CsNaCl2 [Cmcm] / r²SCAN / hole mass (harmonic mean over directions) 1.537 m_e
ScBi2AlO6 [R3] / GGA-PBE / hole mass (harmonic mean over directions) 2.696 m_e